(311)-oriented Cs$_2$HgAsBr$_6$ surface (No. 225) / r2SCAN+rVV10 / surface energy 0.18 J/m2
(0001)-oriented Hf$_6$ON surface (No. 148) / r²SCAN / surface energy 1.99 J/m2
(001)-oriented Mg$_2$AuInS$_4$ surface (No. 8), alternate slab termination / r²SCAN (remark: perhaps lowered by a distortion) / surface energy 0.48 J/m2
(100)-oriented Sr(IO$_3$)$_2$·H$_2$O surface (No. 14) / r²SCAN / surface energy 0.31 J/m2
(011)-oriented Ge$_2$SiS$_6$ surface (No. 72) / r²SCAN / surface energy 0.30 J/m2
Na2CdS2 (P3m1), (11-22) surface / r2SCAN+rVV10 / surface energy 0.50 J/m2
(10-12)-oriented Zr$_4$SiC$_3$ surface (No. 194) / r²SCAN / surface energy 2.30 J/m2
kotulskite (PdTe) (No. 194), (21-30) surface / r2SCAN+rVV10 / surface energy 0.73 J/m2